Within r2SCAN, against HSE06's band edges, H in an interstitial position (H$_{\mathrm{i}}$) in BeCN$_{2}$ in Cmc2$_{1}$ is found to have a formation energy of H_i⁺ at the VBM relative to H$_{2}$ gas of -0.44 eV. Interstitial H in InAlO3 in R-3 was studied in r2SCAN, against HSE06's band edges, where its formation energy of H_i⁺ at the VBM relative to H$_{2}$ gas equals -1.87 eV.